{"formula": "BaCa3Pd", "sg": "#194", "case": "(10-10) face, 14.1 Å thick", "xc": "HSE06", "calculated energy band gap [eV]": 0.00}
{"formula": "YSc2Ni3", "case": "(110) film, thickness ≈ 9 Å, Hf substituted for the outermost Sc", "xc": "HSE06", "calculated energy band gap [eV]": 0.00}
{"formula": "HfTiNbSn", "case": "(110) film, approximately 12 Å thick", "xc": "HSE12+SOC", "calculated energy band gap [eV]": 0.00}
{"formula": "Zr2InAl", "sg": "#47", "xc": "HSE06", "calculated energy band gap [eV]": 0.00}
{"formula": "Sr4PoS3", "sg": "#221", "xc": "SG4", "calculated energy band gap [eV]": 2.01}
{"formula": "SrHOBr", "sg": "#12", "case": "(0 1 0) face, 8.5 Å thick", "xc": "HSE06", "calculated energy band gap [eV]": 5.40}
{"formula": "LaAlWO6", "sg": "P312", "case": "(11-20) surface, 10.1 Å film", "xc": "r2SCAN+D3(BJ)", "calculated energy band gap [eV]": 3.22}
{"formula": "Zr2Si", "sg": "P-62m", "case": "(10-10) surface, 12.7 Å film", "xc": "HSE06", "calculated energy band gap [eV]": 0.00, "experiment": "bulk Zr2Si (tetragonal, I4/mcm): band gap = 0 eV (metallic, no gap)"}
{"formula": "L12 ScRh3", "case": "(3 1 1) face, 4.7 Å thick", "xc": "HISS", "calculated energy band gap [eV]": 0.00}
{"formula": "MgHgI2", "case": "(11-20) film, film thickness ~8 Å, plane indexed on the ordered lattice, Br replacing the outermost I atoms", "xc": "HISS", "calculated energy band gap [eV]": 2.52}
{"formula": "PbHf2ZrO7", "sg": "#11", "xc": "r2SCAN50", "calculated energy band gap [eV]": 7.00}
{"formula": "In2GeS5", "sg": "P1", "xc": "r2SCAN", "calculated energy band gap [eV]": 2.08}
{"formula": "Cu3Si", "sg": "P63/mmc", "case": "(0001) surface, 10.2 Å film", "xc": "HSE06", "calculated energy band gap [eV]": 0.00}
{"formula": "LiLuS2", "sg": "I41/amd", "case": "(101) surface, 9.5 Å film", "xc": "HSE06", "calculated energy band gap [eV]": 3.60}
{"formula": "CdHg2Se2Te", "sg": "#36", "xc": "sX-LDA", "calculated energy band gap [eV]": 0.30}
{"formula": "Y3AgPd8Bi4", "sg": "#139", "xc": "r2SCAN", "calculated energy band gap [eV]": 0.00}
{"formula": "ReMoAu10", "sg": "#44", "xc": "HSE06", "calculated energy band gap [eV]": 0.00}
{"formula": "Zr2TiN2", "sg": "C2/m", "xc": "HISS", "calculated energy band gap [eV]": 0.00}
{"formula": "potassium astatide (KAt)", "sg": "#225", "case": "(1 1 0) face, 12.7 Å thick", "xc": "HSE06", "calculated energy band gap [eV]": 3.58}
{"formula": "Rh2In2Sn", "sg": "#127", "case": "(1 0 0) face, 7.1 Å thick", "xc": "HSE06", "calculated energy band gap [eV]": 0.00}
{"formula": "TiMn2O6", "sg": "#162", "case": "(10-10) face, 12.4 Å thick", "xc": "HSE06", "remark": "not the ground state", "calculated energy band gap [eV]": 1.51}
{"formula": "Mn3Fe3Ni4", "sg": "P4/mmm", "case": "(110) surface, 5.2 Å film", "xc": "HSE06", "calculated energy band gap [eV]": 0.00}
{"formula": "Ta8Ni", "sg": "#139", "case": "(1 0 0) face, 9.5 Å thick", "xc": "r2SCAN", "calculated energy band gap [eV]": 0.00}
{"formula": "Mo2BC", "sg": "Cmcm", "xc": "HSE06", "calculated energy band gap [eV]": 0.00, "experiment": "band gap = 0 eV (a metal, no gap)"}
{"formula": "BaLaS2F", "sg": "#129", "case": "(1 0 0) face, 8.3 Å thick", "xc": "MS0", "calculated energy band gap [eV]": 1.99}
{"formula": "Ni2P2O7", "sg": "C2/m", "case": "(110) surface, 5.0 Å film", "xc": "r2SCAN+rVV10", "remark": "not the ground state", "calculated energy band gap [eV]": 1.86}
{"formula": "V9Mo2", "sg": "#12", "xc": "HISS", "calculated energy band gap [eV]": 0.00}
{"formula": "ZrPbO4", "sg": "I41md", "xc": "TASK", "calculated energy band gap [eV]": 1.88}
{"formula": "LuScGe2", "sg": "#6", "xc": "PBEsol", "calculated energy band gap [eV]": 0.00}
{"formula": "Fe4Co3", "sg": "#139", "case": "(1 0 0) face, 4.2 Å thick", "xc": "r2SCAN", "calculated energy band gap [eV]": 0.00}
{"formula": "SrCaSi", "sg": "#216", "case": "(1 1 0) face, 10.4 Å thick", "xc": "HSE06", "calculated energy band gap [eV]": 0.74}
{"formula": "Sc2ZnAl2", "sg": "#127", "case": "(1 0 0) face, 9.8 Å thick", "xc": "HSE12s", "calculated energy band gap [eV]": 0.00}